crystal	space group	functional	remark	excess enthalpy over a mechanical mixture of P-6m2 BN and P-6m2 GaN [meV atom⁻¹]
GaB5N6	P-62m	RPA@r2SCAN	doubtful: the cell and its end members may not have kept one structure	157.1